{"compound": "orthorhombic palladium disulfide", "system": "ultrathin sheet, thickness of 2 layers", "method": "r²SCAN", "conduction band minimum below the vacuum level [eV]": 4.47}
{"compound": "Ga3P2As(11-20) surface", "space_group": "P3m1, #156", "system": "t_film = 5.9 Å", "method": "PBE", "conduction band minimum below the vacuum level [eV]": 4.82}